[r2SCAN meta-GGA] a-InGaZnO (In:Ga:Zn = 3:1:1), Zn atom (bonded to 4 O at 1.89 to 2.03 Å), quenched sample no. 6, free of defects (remark: such values missed their lab check; a learned potential made the glass): C_Q(⁶⁷Zn) = 28.0 MHz, electric field gradient asymmetry parameter = 0.85
[LAK on r²SCAN geometries] a-InGaZnO (In:Ga:Zn = 3:2:1), Zn atom (bonded to 5 O; 3.76 Å from the defect) at an O vacancy holding one H (charge +1; as H on metal; the missing O was bonded to 1 In, 1 Ga and 2 Zn; nearest metals Ga at 1.9 Å, Zn at 2.3 Å, In at 2.5 Å, Zn at 2.6 Å and Ga at 3.2 Å) (remark: such values missed their lab check; a learned potential made the glass; includes a lasting rearrangement of the glass): C_Q(⁶⁷Zn) = -8.2 MHz
[HSE06 on r²SCAN geometries] a-InGaZnO (In:Ga:Zn = 1:2:1), Zn atom (bonded to 4 O at 1.92 to 2.21 Å), quenched sample no. 8, free of defects (remark: such values missed their lab check; a learned potential made the glass): C_Q(⁶⁷Zn) = 32.9 MHz
[HSE06 on r²SCAN geometries] a-InGaZnO (In:Ga:Zn = 1:1:4), Zn atom (bonded to 4 O at 1.90 to 2.06 Å), quenched sample no. 5, free of defects (remark: such values missed their lab check; a learned potential made the glass): C_Q(⁶⁷Zn) = -21.8 MHz
[LAK on r²SCAN geometries] amorphous indium zinc oxide with an atomic In:Zn ratio of 1:5, Zn atom (bonded to 4 O; 2.49 Å from the defect) at an O vacancy (charge +2; the missing O was bonded to 2 In and 2 Zn; nearest metals In at 2.2 Å, Zn at 2.2 Å, In at 2.4 Å, Zn at 2.5 Å and Zn at 3.2 Å) (remark: such values missed their lab check; a learned potential made the glass; the structure isn't a minimum in HSE06): C_Q(⁶⁷Zn) = 24.4 MHz
[r2SCAN meta-GGA] a-InGaZnO (In:Ga:Zn = 2:1:3), Zn atom (bonded to 3 O; 3.78 Å from the defect) at an O vacancy (charge 0; the missing O was bonded to 1 Ga and 2 Zn; nearest metals Ga at 1.4 Å, Zn at 1.5 Å, Zn at 2.1 Å, Zn at 3.1 Å and In at 3.5 Å) (remark: such values missed their lab check; a learned potential made the glass): C_Q(⁶⁷Zn) = 51.6 MHz, electric field gradient asymmetry parameter = 0.06
[r2SCAN meta-GGA] amorphous gallium zinc oxide with an atomic Ga:Zn ratio of 1:5, Zn atom (bonded to 5 O; 3.86 Å from the defect) at interstitial H (charge -1; as a hydroxyl; nearest metals Zn at 2.4 Å, Zn at 2.5 Å, Zn at 2.5 Å, Zn at 2.8 Å and Zn at 3.1 Å) (remark: such values missed their lab check; a learned potential made the glass; it may ionize in a larger cell; metals trap two of the electrons, and in HSE06 such forms are almost never as stable as charge +1): C_Q(⁶⁷Zn) = -25.0 MHz, electric field gradient asymmetry parameter = 0.62
[r2SCAN meta-GGA] amorphous gallium zinc oxide with an atomic Ga:Zn ratio of 1:2, Zn atom (bonded to 4 O at 1.91 to 2.37 Å), quenched sample no. 3, free of defects (remark: such values missed their lab check; a learned potential made the glass): C_Q(⁶⁷Zn) = 39.8 MHz, electric field gradient asymmetry parameter = 0.42
[LAK on r²SCAN geometries] amorphous indium zinc oxide with an atomic In:Zn ratio of 1:2, Zn atom (bonded to 4 O; 3.31 Å from the defect) at an O vacancy (charge 0; the missing O was bonded to 1 In and 3 Zn; nearest metals Zn at 1.7 Å, Zn at 1.8 Å, In at 2.2 Å, Zn at 2.7 Å and In at 3.0 Å) (remark: such values missed their lab check; a learned potential made the glass; it may ionize in a larger cell; includes a lasting rearrangement of the glass): C_Q(⁶⁷Zn) = 7.4 MHz
[r2SCAN meta-GGA] amorphous indium zinc oxide with an atomic In:Zn ratio of 2:1, Zn atom (bonded to 4 O; to 5 O without the defect; 3.23 Å from the defect) at interstitial H (charge -1; as a hydroxyl; nearest metals Zn at 2.4 Å, Zn at 2.7 Å, Zn at 2.7 Å, In at 2.8 Å and In at 2.9 Å) (remark: such values missed their lab check; a learned potential made the glass; it may ionize in a larger cell; metals trap two of the electrons, and in HSE06 such forms are almost never as stable as charge +1; includes a lasting rearrangement of the glass): C_Q(⁶⁷Zn) = -16.3 MHz, electric field gradient asymmetry parameter = 0.30
[r2SCAN meta-GGA] amorphous In-Ga-Zn oxide (In:Ga:Zn = 3:1:2), Zn atom (bonded to 3 O; to 4 O without the defect; 2.76 Å from the defect) at an O vacancy holding two H (charge 0; as two H on metals; the missing O was bonded to 2 In, 1 Ga and 1 Zn; nearest metals In at 2.0 Å, In at 2.2 Å, Ga at 2.3 Å, Zn at 2.8 Å and Ga at 3.3 Å) (remark: such values missed their lab check; a learned potential made the glass; includes a lasting rearrangement of the glass): C_Q(⁶⁷Zn) = 48.3 MHz, electric field gradient asymmetry parameter = 0.59
[LAK on r²SCAN geometries] amorphous InGaZnO4 of low density (4.75 g/cm³), Zn atom (neighbours O at 1.93, 2.01 and 2.08 Å; H at 1.58 Å; nearest metal Zn at 3.07 Å; 1.58 Å from the defect) at two interstitial H from a split H2 (charge 0; as one H on metal and a hydroxyl; the metals nearest to either H are Zn at 1.6 Å, Ga at 2.5 Å, Zn at 2.5 Å, Ga at 3.2 Å and In at 3.7 Å) (remark: such values missed their lab check; a learned potential made the glass; the sign means little, as η is near 1): C_Q(⁶⁷Zn) = 24.5 MHz, electric field gradient asymmetry parameter = 0.86